| formula | space group | system | functional | result |
|---|---|---|---|---|
| tetragonal Li2AgPS4 | I-42m | - | r2SCAN+D4 | static dielectric constant 7.3 |
| rhombohedral RbOsF6 | R-3m | - | r2SCAN+SOC | maximum site-projected spin moment 2.215 μB; largest single-atom μ_orb (magnitude) 0.100 μB |
| trigonal CsRbTeF6 | P3 | under biaxial strain of +1% in the (0001) plane | r2SCAN | E_strain 0.497 meV per atom; ⟨σ∥⟩ (tension positive) 0.428 GPa |
| tetragonal RhPt | P4/mmm | - | LDA | E_f -0.01 eV per atom |